Relaxed structures from a DFT study of interstitial Na at the Te core of the Frank partial of interstitial type in CdTe (F-43m)

They can include metastable forms and reference structures, such as a clean host or a free molecule. Learned potentials proposed many of the starting structures, and made any amorphous part.

The defect in the dipole's cell (Cd312NaTe312, charge +1), relaxed in r2SCAN:
625
Lattice="24.1519 -24.6526 0.0031 23.9229 24.6526 -0.1369 0 0 18.5481" pbc="T T T"
Cd 33.391 -11.315 -0.059
Te 22.623 -0.45 -0.052
Cd 41.625 2.274 -0.084
Te 25.318 3.312 -0.054
Te 33.545 3.316 -0.063
Cd 28.043 4.229 -0.051
Cd 35.855 5.047 -0.062
Te 19.867 7.14 -0.062
Te 28.045 7.088 -0.08
Cd 22.594 8.013 -0.071
Cd 30.721 8.1 -0.103
Te 22.677 10.864 -0.088
Te 30.762 10.979 -0.116
Cd 25.37 11.791 -0.1
Cd 17.401 12.182 -0.071
Cd 28.079 15.627 -0.124
Te 28.112 18.471 -0.12
Cd 25.505 -22.224 0.038
Te 25.304 -19.405 -0.014
Cd 27.94 -18.435 -0.008
Te 27.927 -15.618 -0.015
Cd 30.612 -14.759 -0.007
Te 14.691 -12.537 -0.005
Te 30.629 -11.943 -0.028
Te 22.64 -11.825 -0.031
Cd 25.309 -10.849 -0.032
Te 9.493 -9.48 0.006
Te 33.357 -8.472 -0.041
Cd 12.057 -8.223 -0.006
Te 25.347 -8.009 -0.039
Cd 36.138 -7.943 -0.016
Cd 28.053 -7.109 -0.037
Cd 6.791 -5.074 0.048
Te 36.085 -5.066 0.025
Te 19.97 -4.299 -0.044
Te 28.112 -4.26 -0.034
Cd 30.854 -3.431 -0.025
Cd 22.652 -3.307 -0.04
Te 6.743 -2.251 0.044
Cd 4.07 -1.36 0.009
Te 30.866 -0.544 0.006
Cd 33.593 0.35 -0.012
Cd 25.349 0.459 -0.03
Te 17.018 3.338 0.009
Cd 19.754 4.262 -0.039
Te 9.036 5.249 -0.028
Te 11.851 8.503 0.016
Cd 14.683 8.774 -0.033
Te 14.623 11.638 -0.041
Te 4.008 1.453 0.087
Cd 11.806 5.738 0.346
Cd 37.723 1.987 1.079
Cd 40.493 -1.375 2.029
Cd 13.669 -1.007 1.971
Te 43.114 -2.345 2.132
Cd 45.488 2.396 2.146
Te 40.237 -5.806 2.19
Cd 42.986 -5.15 2.179
Te 16.012 -4.667 2.204
Cd 10.952 -4.647 2.191
Te 40.324 1.407 2.227
Te 37.393 4.52 2.239
Cd 15.605 4.588 2.233
Cd 39.955 5.764 2.159
Te 23.966 7.081 2.249
Te 32.105 7.18 2.214
Cd 26.672 8.017 2.237
Cd 34.561 8.673 2.161
Te 26.731 10.87 2.219
Te 18.636 11.068 2.246
Te 34.689 11.526 2.181
Cd 21.365 11.856 2.229
Cd 29.397 11.888 2.202
Te 21.4 14.694 2.207
Te 29.466 14.754 2.191
Cd 24.088 15.589 2.195
Cd 16.087 16.033 2.222
Cd 32.046 15.978 2.195
Te 24.08 18.422 2.175
Cd 26.718 19.406 2.153
Cd 24.09 23.225 2.152
Te 24.2 -23.26 2.297
Te 21.391 -19.443 2.302
Cd 24.011 -18.418 2.296
Te 16.009 -16.07 2.313
Te 31.922 -15.75 2.297
Te 23.962 -15.594 2.296
Cd 18.606 -14.91 2.297
Cd 26.618 -14.629 2.293
Te 34.683 -12.299 2.287
Te 18.659 -12.074 2.29
Cd 13.298 -11.782 2.318
Te 26.636 -11.802 2.289
Cd 21.271 -10.93 2.286
Cd 29.338 -10.93 2.29
Te 37.43 -9.041 2.297
Te 13.445 -8.932 2.33
Te 21.317 -8.081 2.276
Te 29.367 -8.096 2.286
Cd 15.956 -7.538 2.26
Cd 32.119 -7.36 2.285
Cd 23.99 -7.083 2.281
Te 32.147 -4.493 2.297
Te 24.039 -4.233 2.27
Cd 18.584 -3.397 2.28
Cd 26.749 -3.317 2.284
Te 2.809 -2.413 2.302
Cd 8.023 -1.144 2.264
Te 18.507 -0.505 2.257
Te 26.757 -0.463 2.285
Cd 29.486 0.433 2.321
Cd 21.225 0.475 2.261
Te 8.295 1.631 2.311
Cd 5.534 2.396 2.292
Te 21.186 3.335 2.267
Te 29.441 3.298 2.27
Te 12.834 3.999 2.281
Cd 23.926 4.229 2.267
Cd 32.14 4.274 2.251
Te 5.058 5.193 2.301
Cd 7.691 6.094 2.302
Te 15.827 7.497 2.272
Cd 18.585 8.21 2.255
Cd 10.518 9.548 2.296
Cd 13.347 12.748 2.283
Te 8.276 -5.813 2.354
Cd 34.93 -3.819 2.361
Te 34.9 -0.88 2.351
Te 10.887 -1.751 2.506
Cd 37.076 0.025 4.007
Cd 11.831 5.701 4.266
Te 39.048 -2.051 4.355
Cd 38.911 -4.838 4.51
Cd 44.382 -1.418 4.459
Te 14.66 -1.005 4.543
Te 44.281 1.389 4.472
Te 3.999 1.461 4.507
Te 17.027 3.425 4.54
Te 41.387 5.074 4.484
Te 35.959 7.913 4.481
Cd 30.722 8.096 4.532
Cd 38.49 9.262 4.496
Te 30.758 10.975 4.521
Cd 25.366 11.784 4.536
Cd 33.293 12.296 4.502
Te 25.405 14.629 4.518
Te 17.375 15.005 4.543
Cd 28.07 15.585 4.507
Cd 20.118 15.705 4.527
Te 28.009 18.438 4.495
Te 20.122 18.522 4.499
Cd 22.799 19.413 4.501
Te 22.862 22.24 4.483
Cd 25.49 -22.223 4.562
Te 25.297 -19.404 4.612
Cd 20.073 -18.524 4.624
Cd 27.931 -18.431 4.608
Te 20.005 -15.711 4.619
Te 27.925 -15.615 4.605
Cd 30.612 -14.761 4.601
Cd 22.633 -14.654 4.615
Te 14.698 -12.544 4.632
Te 30.629 -11.945 4.607
Te 22.635 -11.821 4.61
Cd 17.255 -11.255 4.598
Cd 33.39 -11.317 4.632
Cd 25.306 -10.848 4.608
Te 9.495 -9.503 4.645
Te 33.357 -8.473 4.611
Te 17.351 -8.401 4.567
Cd 12.034 -8.2 4.645
Te 25.345 -8.008 4.602
Cd 36.138 -7.943 4.62
Cd 19.944 -7.186 4.595
Cd 28.051 -7.108 4.607
Cd 6.635 -5.127 4.588
Te 19.994 -4.32 4.57
Te 28.109 -4.258 4.607
Cd 14.711 -3.919 4.592
Cd 30.852 -3.43 4.615
Cd 22.669 -3.305 4.585
Te 6.696 -2.241 4.557
Cd 3.972 -1.34 4.62
Te 22.639 -0.45 4.573
Te 30.863 -0.543 4.647
Cd 33.59 0.35 4.632
Cd 25.362 0.461 4.598
Cd 17.298 0.556 4.607
Cd 41.627 2.274 4.57
Te 25.321 3.313 4.591
Te 33.545 3.317 4.575
Cd 28.045 4.229 4.588
Cd 19.794 4.289 4.58
Cd 35.852 5.053 4.579
Te 9.051 5.244 4.626
Te 28.046 7.087 4.555
Te 19.871 7.158 4.581
Cd 22.601 8.017 4.569
Te 11.851 8.475 4.564
Cd 14.679 8.762 4.585
Te 22.673 10.866 4.551
Te 14.619 11.627 4.598
Cd 17.397 12.177 4.562
Te 12.163 -5.329 4.702
Te 36.086 -5.066 4.665
Na 9.457 -3.532 4.759
Cd 9.229 2.498 4.918
Cd 11.929 -1.283 5.126
Cd 37.716 1.991 5.685
Te 11.965 2.084 6.347
Cd 40.485 -1.376 6.671
Te 13.007 4.682 6.736
Te 40.228 -5.815 6.829
Cd 42.976 -5.153 6.821
Te 43.105 -2.347 6.776
Cd 45.55 2.385 6.768
Cd 39.951 5.767 6.796
Cd 34.56 8.67 6.806
Te 34.686 11.522 6.822
Cd 29.388 11.866 6.844
Te 21.401 14.693 6.847
Te 29.431 14.727 6.836
Cd 24.09 15.591 6.841
Cd 32.002 15.933 6.814
Te 24.096 18.426 6.821
Cd 26.738 19.413 6.843
Cd 24.121 23.242 6.794
Te 24.274 -23.24 6.901
Te 21.394 -19.453 6.936
Te 29.2 -19.392 6.934
Cd 24.008 -18.421 6.931
Te 31.912 -15.717 6.928
Te 23.968 -15.596 6.93
Cd 18.6 -14.897 6.933
Cd 26.628 -14.638 6.928
Te 34.69 -12.413 6.924
Te 18.646 -12.06 6.925
Cd 13.295 -11.79 6.948
Te 26.636 -11.808 6.925
Cd 21.263 -10.929 6.928
Cd 29.338 -10.939 6.929
Te 37.418 -9.058 6.932
Te 21.309 -8.078 6.919
Te 29.37 -8.102 6.924
Cd 15.984 -7.635 6.911
Cd 32.119 -7.353 6.931
Cd 23.983 -7.08 6.918
Te 8.149 -5.872 6.921
Te 16.117 -4.775 6.86
Te 32.152 -4.487 6.936
Te 24.027 -4.229 6.913
Cd 18.634 -3.389 6.882
Cd 26.739 -3.315 6.924
Te 18.582 -0.503 6.899
Te 26.747 -0.461 6.927
Cd 21.276 0.486 6.898
Te 7.65 1.439 6.929
Te 40.306 1.405 6.867
Cd 5.027 2.458 6.914
Te 21.17 3.344 6.911
Te 29.441 3.297 6.91
Cd 23.911 4.229 6.908
Cd 32.14 4.273 6.891
Cd 15.922 4.55 6.929
Te 37.393 4.514 6.874
Cd 7.715 6.146 6.949
Te 23.966 7.079 6.887
Te 32.102 7.179 6.853
Te 15.811 7.492 6.92
Cd 26.672 8.009 6.875
Cd 18.583 8.216 6.906
Cd 10.55 9.395 6.943
Te 26.722 10.86 6.856
Te 18.628 11.069 6.886
Cd 21.361 11.855 6.871
Cd 13.332 12.734 6.919
Cd 16.074 16.023 6.86
Te 16.006 -16.067 6.952
Te 13.437 -8.943 6.961
Cd 34.935 -3.81 7
Te 2.847 -2.402 6.957
Cd 7.921 -1.341 6.959
Te 34.918 -0.869 6.99
Cd 29.477 0.432 6.96
Cd 10.806 -4.787 7.212
Te 10.624 -1.956 7.405
Te 14.633 -0.998 8.719
Cd 37.075 0.035 8.681
Te 39.044 -2.055 8.998
Te 11.617 1.502 8.965
Cd 14.797 -3.795 9.149
Cd 44.395 -1.418 9.093
Te 44.306 1.39 9.086
Te 41.392 5.073 9.115
Te 35.963 7.906 9.121
Cd 38.488 9.268 9.136
Cd 33.289 12.317 9.138
Te 20.124 18.52 9.135
Te 28.084 18.46 9.143
Cd 22.8 19.415 9.14
Te 22.877 22.244 9.114
Te 20.006 -15.709 9.249
Cd 22.636 -14.659 9.249
Te 30.632 -11.951 9.246
Te 22.636 -11.826 9.243
Cd 33.403 -11.349 9.24
Cd 25.306 -10.85 9.242
Te 33.358 -8.498 9.24
Te 17.361 -8.417 9.241
Te 25.343 -8.01 9.235
Cd 19.94 -7.166 9.237
Cd 28.048 -7.11 9.24
Cd 38.911 -4.841 9.152
Te 19.971 -4.301 9.228
Te 28.108 -4.26 9.24
Cd 22.652 -3.306 9.232
Te 22.63 -0.449 9.234
Cd 17.084 0.334 9.222
Cd 25.353 0.46 9.247
Cd 41.651 2.274 9.182
Cd 8.993 2.356 9.212
Te 25.315 3.312 9.228
Te 33.546 3.315 9.213
Cd 28.039 4.228 9.225
Cd 19.736 4.254 9.234
Cd 35.859 5.043 9.218
Te 8.982 5.157 9.237
Te 19.866 7.135 9.216
Te 28.044 7.086 9.195
Cd 22.591 8.008 9.204
Cd 30.721 8.096 9.172
Te 11.837 8.309 9.235
Te 22.672 10.86 9.188
Te 30.761 10.975 9.162
Te 14.596 11.604 9.234
Cd 25.365 11.784 9.176
Cd 17.374 12.162 9.205
Te 25.41 14.63 9.16
Te 17.366 14.994 9.179
Cd 28.066 15.617 9.158
Cd 20.109 15.701 9.164
Cd 25.418 -22.226 9.266
Te 25.282 -19.404 9.254
Cd 20.076 -18.521 9.255
Cd 27.915 -18.425 9.257
Te 27.923 -15.609 9.252
Cd 30.616 -14.768 9.261
Te 14.688 -12.538 9.275
Cd 17.254 -11.27 9.254
Te 9.489 -9.486 9.27
Cd 12.057 -8.237 9.312
Cd 36.134 -7.951 9.258
Cd 6.768 -5.111 9.288
Te 36.084 -5.074 9.3
Cd 30.851 -3.43 9.252
Te 6.705 -2.291 9.305
Cd 4.041 -1.378 9.302
Te 30.862 -0.543 9.282
Cd 33.589 0.349 9.264
Te 3.904 1.433 9.27
Te 17 3.332 9.268
Cd 14.638 8.739 9.254
Te 12.333 -5.397 9.416
Cd 11.793 5.46 9.363
Cd 37.743 1.981 10.374
Cd 13.633 -1.001 11.226
Cd 40.495 -1.374 11.303
Te 43.116 -2.346 11.409
Cd 45.489 2.393 11.425
Cd 39.964 5.759 11.433
Cd 34.557 8.677 11.437
Cd 24.114 23.231 11.446
Cd 15.961 -7.576 11.545
Te 40.236 -5.816 11.466
Cd 42.985 -5.152 11.46
Te 16.058 -4.715 11.514
Te 24.036 -4.233 11.545
Te 18.515 -0.506 11.549
Cd 21.221 0.479 11.545
Te 40.354 1.41 11.497
Te 21.163 3.337 11.549
Te 29.44 3.299 11.546
Cd 23.906 4.226 11.545
Cd 32.139 4.274 11.526
Te 37.4 4.52 11.517
Cd 15.653 4.599 11.54
Te 23.961 7.078 11.524
Te 32.103 7.179 11.49
Te 15.843 7.511 11.549
Cd 26.667 8.011 11.512
Cd 18.592 8.223 11.533
Cd 10.566 9.397 11.548
Te 26.726 10.863 11.493
Te 18.638 11.078 11.52
Te 34.68 11.528 11.458
Cd 21.367 11.864 11.505
Cd 29.391 11.883 11.479
Te 21.404 14.7 11.483
Te 29.453 14.743 11.469
Cd 24.091 15.599 11.477
Cd 16.075 16.021 11.497
Cd 32.034 15.957 11.466
Te 24.107 18.432 11.456
Cd 26.757 19.409 11.464
Te 24.203 -23.254 11.58
Te 21.385 -19.445 11.577
Te 29.19 -19.409 11.574
Cd 24.005 -18.421 11.576
Te 16.013 -16.075 11.584
Te 31.928 -15.752 11.564
Te 23.962 -15.596 11.571
Cd 18.609 -14.911 11.574
Cd 26.619 -14.632 11.569
Te 34.69 -12.416 11.555
Te 18.658 -12.075 11.568
Cd 13.296 -11.797 11.607
Te 26.634 -11.804 11.563
Cd 21.269 -10.93 11.562
Cd 29.337 -10.937 11.561
Te 37.419 -9.06 11.57
Te 13.447 -8.955 11.639
Te 21.314 -8.081 11.552
Te 29.365 -8.101 11.559
Cd 32.119 -7.37 11.558
Cd 23.987 -7.083 11.555
Te 8.226 -5.857 11.584
Cd 10.783 -4.566 11.637
Te 32.143 -4.501 11.569
Cd 34.924 -3.827 11.634
Cd 18.595 -3.388 11.558
Cd 26.745 -3.317 11.559
Te 2.833 -2.407 11.62
Cd 8.017 -1.275 11.571
Te 34.89 -0.889 11.626
Te 26.755 -0.463 11.564
Cd 29.482 0.434 11.596
Te 7.803 1.505 11.596
Cd 5.15 2.434 11.587
Te 12.878 4.118 11.557
Cd 7.709 6.098 11.563
Cd 13.331 12.731 11.556
Te 10.848 -1.726 11.688
Cd 37.065 0.02 13.276
Te 39.042 -2.052 13.623
Cd 44.389 -1.416 13.734
Cd 11.811 5.533 13.72
Cd 38.907 -4.839 13.78
Te 14.569 -1.052 13.824
Te 44.302 1.391 13.763
Cd 41.646 2.273 13.848
Te 33.546 3.317 13.848
Te 41.391 5.072 13.762
Te 28.045 7.088 13.83
Te 35.957 7.913 13.756
Cd 22.591 8.01 13.844
Cd 30.721 8.102 13.807
Cd 14.653 8.747 13.848
Cd 38.495 9.245 13.77
Te 22.675 10.862 13.822
Te 30.761 10.98 13.796
Cd 25.368 11.79 13.81
Cd 17.383 12.168 13.837
Cd 33.29 12.322 13.78
Te 25.42 14.635 13.791
Te 17.372 14.999 13.817
Cd 28.078 15.627 13.786
Cd 20.114 15.704 13.802
Te 20.136 18.523 13.774
Te 28.1 18.469 13.776
Cd 22.817 19.413 13.781
Te 22.869 22.242 13.766
Cd 25.429 -22.234 13.894
Te 25.289 -19.41 13.892
Cd 20.077 -18.524 13.904
Cd 27.92 -18.426 13.893
Te 20.007 -15.711 13.896
Te 27.925 -15.61 13.885
Cd 30.617 -14.767 13.868
Cd 22.637 -14.656 13.892
Te 14.709 -12.563 13.909
Te 30.633 -11.95 13.876
Te 22.635 -11.823 13.884
Cd 17.258 -11.257 13.882
Cd 33.403 -11.349 13.87
Cd 25.306 -10.85 13.883
Te 9.501 -9.482 13.922
Te 33.359 -8.498 13.874
Te 17.357 -8.406 13.862
Cd 12.028 -8.127 13.931
Te 25.343 -8.01 13.876
Cd 36.135 -7.95 13.893
Cd 19.944 -7.181 13.872
Cd 28.049 -7.11 13.878
Cd 6.788 -5.107 13.901
Te 36.083 -5.074 13.937
Te 19.999 -4.317 13.853
Te 28.106 -4.26 13.88
Cd 14.692 -3.905 13.856
Cd 30.849 -3.431 13.885
Cd 22.67 -3.304 13.863
Te 6.806 -2.282 13.908
Cd 4.128 -1.392 13.918
Te 30.859 -0.544 13.921
Te 22.635 -0.449 13.855
Cd 17.106 0.428 13.865
Cd 33.584 0.35 13.904
Cd 25.356 0.462 13.876
Te 3.914 1.421 13.9
Te 25.315 3.314 13.863
Te 16.98 3.372 13.851
Cd 28.039 4.23 13.862
Cd 19.736 4.259 13.863
Cd 35.853 5.054 13.852
Te 8.997 5.195 13.899
Te 19.865 7.139 13.853
Te 11.843 8.358 13.884
Te 14.605 11.612 13.872
Te 12.153 -5.287 13.988
Cd 8.944 2.402 13.982
Te 11.7 1.805 14.247
Cd 11.578 -1.052 14.317
Cd 37.718 1.989 14.946
Cd 40.479 -1.376 15.938
Te 43.099 -2.347 16.042
Te 40.229 -5.812 16.099
Cd 42.976 -5.153 16.087
Te 16.115 -4.75 16.138
Te 40.304 1.405 16.134
Cd 45.551 2.385 16.077
Te 37.393 4.508 16.146
Cd 39.951 5.76 16.072
Te 32.102 7.181 16.126
Cd 26.671 8.012 16.148
Cd 34.557 8.678 16.077
Te 26.725 10.864 16.129
Te 34.682 11.529 16.097
Cd 21.368 11.859 16.14
Cd 29.389 11.881 16.114
Te 21.411 14.697 16.118
Te 29.445 14.739 16.106
Cd 24.1 15.598 16.109
Cd 16.076 16.026 16.132
Cd 32.017 15.961 16.095
Te 24.132 18.432 16.093
Cd 26.785 19.415 16.103
Cd 24.146 23.242 16.068
Te 21.398 -19.453 16.218
Te 29.209 -19.395 16.213
Cd 24.014 -18.424 16.214
Te 16.01 -16.074 16.229
Te 31.909 -15.705 16.208
Te 23.971 -15.599 16.208
Cd 18.601 -14.898 16.209
Cd 26.63 -14.639 16.21
Te 34.692 -12.399 16.192
Te 18.649 -12.061 16.207
Cd 13.297 -11.797 16.214
Te 26.638 -11.809 16.2
Cd 21.265 -10.927 16.203
Cd 29.34 -10.941 16.195
Te 37.42 -9.053 16.207
Te 13.449 -8.955 16.216
Te 21.312 -8.078 16.195
Te 29.37 -8.104 16.194
Cd 15.978 -7.608 16.193
Cd 32.12 -7.355 16.185
Cd 23.985 -7.079 16.193
Te 32.15 -4.489 16.203
Te 24.029 -4.229 16.191
Cd 18.631 -3.374 16.16
Cd 26.74 -3.316 16.198
Te 2.868 -2.399 16.233
Cd 8.093 -1.404 16.245
Te 18.548 -0.498 16.159
Te 26.747 -0.462 16.202
Cd 29.476 0.432 16.235
Cd 21.243 0.483 16.166
Te 7.681 1.402 16.248
Cd 5.069 2.453 16.239
Te 21.162 3.342 16.182
Te 29.441 3.298 16.181
Cd 23.904 4.228 16.178
Cd 32.14 4.275 16.162
Cd 15.905 4.554 16.233
Cd 7.716 6.159 16.195
Te 23.965 7.079 16.161
Te 15.813 7.499 16.184
Cd 18.586 8.218 16.167
Cd 10.543 9.412 16.188
Te 18.635 11.072 16.157
Cd 13.335 12.739 16.19
Te 24.275 -23.241 16.254
Te 8.168 -5.857 16.256
Cd 10.689 -4.525 16.295
Cd 34.933 -3.813 16.27
Te 34.914 -0.872 16.258
Te 12.983 4.732 16.411
Te 10.776 -1.77 16.829
Te 12.027 2.154 16.963
Cd 37.075 0.032 17.938
Te 14.559 -0.904 17.993
Te 39.044 -2.051 18.269
Cd 9.249 2.496 18.253
Cd 38.911 -4.838 18.421
Cd 14.739 -3.733 18.37
Cd 44.387 -1.419 18.359
Te 44.279 1.387 18.373
Te 41.389 5.073 18.394
Te 35.963 7.909 18.39
Cd 38.489 9.269 18.409
Cd 33.289 12.321 18.417
Te 25.422 14.636 18.43
Cd 20.121 15.707 18.433
Te 20.125 18.524 18.402
Cd 22.802 19.412 18.393
Te 22.865 22.239 18.37
Cd 20.074 -18.524 18.531
Te 20.006 -15.711 18.525
Cd 22.635 -14.658 18.523
Cd 17.252 -11.258 18.529
Te 17.36 -8.404 18.519
Cd 19.943 -7.164 18.511
Te 12.313 -5.379 18.471
Cd 17.065 0.353 18.476
Te 17.378 15.01 18.451
